Q: What does SOGGA give for Ga2AlSb3 (space group Cm)?
A: The V/N is 28.5 Å³/atom.

Q: What does PBEsol on HSE06 bands + SOC give for Al3PAs2 (space group I-4m2) (ε_biax = +2% in the (001) plane)?
A: The directionally averaged electron mobility at 300 K is 564.5 cm² V⁻¹ s⁻¹, the average electron mobility μe parallel to the strain plane at 300 K is 712.5 cm² V⁻¹ s⁻¹, the electron mobility μ⊥ (perpendicular to the strained plane, T = 300 K) is 268.5 cm² V⁻¹ s⁻¹, the Tr(μh)/3 at T = 300 K is 321.2 cm² V⁻¹ s⁻¹, the hole mobility at 300 K averaged over directions in the strained plane is 266.9 cm² V⁻¹ s⁻¹ and the μh (300 K, perpendicular to the strained plane) is 430.0 cm² V⁻¹ s⁻¹.